DFT results

crystal  system  method  remark  mean formation energy per adsorbate (14.7 per nm², against O2(g)) [eV]  mean formation energy per adsorbate (16.9 per nm², against O2(g)) [eV]
layer of O adatoms on the Si-terminated C49-TiSi2(021) surface (a < c < b setting)  slab cell with a surface area of 1.36 nm²  optB88-vdW//rev-vdW-DF2  not checked against measurements; the surface itself rearranges; may be far too high, as forms that rebuild the surface were set aside  -3.80  -3.81